crystal  space group  functional  E_g (r2SCAN, no SOC) [eV]
Th6IrCl15  Im-3m  r2SCAN  1.01
Sc(SH)S  Cmc21  r2SCAN  1.62
C6H11Cl5OZr  P-1  r2SCAN  3.79
Tl2ZnCl4  P21/m  r2SCAN  4.00